Simulation summary

transition-state theory on rev-vdW-DF2//r2SCAN+rVV10 predicts that the reaction Ru(tmm)(CO)3 → Ru(tmm)(CO)2* + CO* (Ru(tmm)(CO)3 = tricarbonyl(trimethylenemethane)ruthenium) at a full inhibitor layer of pivalic acid (bound by tBuCOOH → C5H9O2* + ½ H2; 3.4 per nm²), less one molecule per cell, on clean (111) surface of copper (at a gas pressure of 10 Pa, in a 1.48 nm² simulation cell) (remark: not checked against measurements; an unconfirmed saddle; the inhibitors move aside, over an unknown barrier; the product can fall back, so it assumes a further step that takes 1 s; with estimated vibrations) has a log10(r_net / s⁻¹) per site at 150 °C, competing reactions neglected of -6.7, a log10(r_net / s⁻¹) per site at 250 °C, competing reactions neglected of -8.0 and a log10(r_net / s⁻¹) per site at 350 °C, competing reactions neglected of -8.8.